DFT results

According to r2SCAN meta-GGA, an ordered alloy formed by replacing 1 out of every 16 Cu atoms with Zn in Cu (space group Fm-3m) (Cu15Zn, no net charge, symmetry Im-3m, stretched along [110], other stresses zero) has a lateral strain in the [001] direction at 8.8% elongation of -8.6 % and a lateral strain in the [001] direction at 10% elongation of -10.3 %.
At the r2SCAN meta-GGA level, ZrAl3 (space group I4/mmm) (D023 structure, in tension along [110], other stresses relaxed) shows a lateral strain in the [001] direction at 1% elongation of -0.2 %, a lateral strain in the [001] direction at 2.5% elongation of -0.5 %, a lateral strain in the [001] direction at 5% elongation of -0.9 %, a lateral strain in the [001] direction at 7.5% elongation of -1.5 %, a lateral strain in the [001] direction at 10% elongation of -2.1 % and a lateral strain in the [001] direction at 12.5% elongation of -2.8 %.
At the r2SCAN meta-GGA level, TaC (space group Fm-3m) (under [111] uniaxial tensile stress) (remark: past the first instability in r2SCAN) shows a lateral strain in the [1-10] direction at 27.5% elongation of -4.9 %, a lateral strain in the [1-10] direction at 30% elongation of -5.5 %, a lateral strain in the [1-10] direction at 32.5% elongation of -6.1 %, a lateral strain in the [1-10] direction at 35% elongation of -6.8 %, a lateral strain in the [1-10] direction at 37.5% elongation of -7.3 % and a lateral strain in the [1-10] direction at 40% elongation of -7.9 %.
According to r2SCAN meta-GGA, Hf (space group P6_3/mmc) (under [2-1-10] uniaxial tensile stress) has a strain perpendicular to both the pulling direction and [0001] at 8.1% axial extension of -3.1 %, a strain perpendicular to both the pulling direction and [0001] at 8.8% axial extension of -3.4 % and a strain perpendicular to both the pulling direction and [0001] at 10% axial extension of -4.0 %.
According to r2SCAN meta-GGA, Ti5Si3 (space group P63/mcm) (Mn5Si3-type structure, in tension along [0001], other stresses relaxed) (remark: run without spin, though a magnetic state lies lower at the highest stress) has a strain perpendicular to both the pulling direction and [2-1-10] at 1% axial extension of -0.1 %, a strain perpendicular to both the pulling direction and [2-1-10] at 2.5% axial extension of -0.3 %, a strain perpendicular to both the pulling direction and [2-1-10] at 5% axial extension of -0.6 % and a strain perpendicular to both the pulling direction and [2-1-10] at 7.5% axial extension of -0.9 %.
At the r2SCAN meta-GGA level, TaAl3 (space group I4/mmm) (D022 structure, in tension along [100], other stresses relaxed) (remark: past the first instability in r2SCAN) shows a strain perpendicular to both the pulling direction and [010] at 13.8% axial extension of 0.0 %, a strain perpendicular to both the pulling direction and [010] at 14.6% axial extension of 0.2 %, a strain perpendicular to both the pulling direction and [010] at 15% axial extension of 0.4 %, a strain perpendicular to both the pulling direction and [010] at 15.6% axial extension of 0.7 %, a strain perpendicular to both the pulling direction and [010] at 16.2% axial extension of 1.5 % and a strain perpendicular to both the pulling direction and [010] at 17.5% axial extension of 6.8 %.
At the r2SCAN meta-GGA level, Re (space group P63/mmc) (in tension along [2-1-10], other stresses relaxed) (remark: in r2SCAN the structure is unstable, or nearly so, even before it's strained) shows a lateral strain in the [0001] direction at 1% elongation of -0.2 %, a lateral strain in the [0001] direction at 2.5% elongation of -0.5 %, a lateral strain in the [0001] direction at 5% elongation of -1.3 % and a lateral strain in the [0001] direction at 7.5% elongation of -2.2 %.
At the r2SCAN meta-GGA level, PtAl2 (space group Fm-3m) (fluorite lattice, [100] tensile loading under constant 4 GPa hydrostatic confinement, all other strains free to relax, stress and strain as increments from the hydrostatic preload) (remark: past the first instability in r2SCAN) shows a strain perpendicular to both the pulling direction and [010] at 55% axial extension of -13.2 %, a strain perpendicular to both the pulling direction and [010] at 57.5% axial extension of -13.5 %, a strain perpendicular to both the pulling direction and [010] at 60% axial extension of -13.8 % and a strain perpendicular to both the pulling direction and [010] at 62.5% axial extension of -14.1 %.